Computed values

With r2SCAN, we obtain for TaTiNbMo3 (space group P2/c) (2 + 2 superlattice) a formation energy of -0.09 eV per atom.

Calculations on KNaCd2Sb2 (space group P-3m1) with WC (remark: doubtful: it includes the strain energy of another functional's geometry) yield a formation energy of -0.34 eV per atom.

Experiment gives Ni2B (I4/mcm) a formation enthalpy of -63.8 kJ/mol, or -0.22 eV/atom (tetragonal, 298 K). With LDA, we obtain for dinickel boride (space group I4/mcm) (remark: doubtful: it includes the strain energy of another functional's geometry) a formation energy of -0.34 eV per atom.

With SevenNet-l3i5 (machine-learned potential), we obtain for Ag5Pd5Sn2 (space group Pmmm) (1 + 1 superlattice) a formation energy of -0.22 eV per atom.

With LDA, we obtain for ScAgCuIn (space group F-43m) a formation energy of -0.36 eV per atom.

Calculations on Rb2ZrI3Br3 (space group R3m) (1:1 superlattice) with LDA (remark: doubtful: it includes the strain energy of another functional's geometry) yield a formation energy of -1.70 eV per atom.

Calculations on AgCuCdSnSe4 (space group I-4) with MS2 (remark: doubtful: it includes the strain energy of another functional's geometry) yield a formation energy of -0.29 eV per atom.

Calculations on Ti4Ir (space group I4/m) with r2SCAN yield a formation energy of -0.48 eV per atom.

With r²SCAN+rVV10, we obtain for CePtSi (space group I41md) (remark: doubtful: it includes the strain energy of another functional's geometry) a formation energy of -1.17 eV per atom.

With PET-OMat-S (machine-learned potential), we obtain for Ta6FeRu (space group Amm2) (1:1 superlattice) a formation energy of -0.11 eV per atom.

With HSE06, we obtain for Cr3Si-type Mo3Pt (remark: doubtful: it includes the strain energy of another functional's geometry) a formation energy of -0.06 eV per atom.

In the lab, CdGeP2 (I-42d) shows a formation enthalpy of -97.2 kJ/mol. With r2SCAN, we obtain for CdGeP2 (space group R3m) a formation energy of 0.00 eV per atom.

Calculations on ZrTiGe2 (space group Pmma) with PBEsol yield a formation energy of -0.60 eV per atom.

Calculations on Ta2WAl (space group P4/mmm) with MS-B86bl yield a formation energy of -0.11 eV per atom.

With PBEsol, we obtain for LaYMnRh2 (space group Pmmm) (1:1 superlattice) a formation energy of -0.47 eV per atom.

With MACE-MPA-0 (machine-learned potential), we obtain for Zr8MnNi (space group C2/m) (1:1 superlattice) a formation energy of -0.08 eV per atom.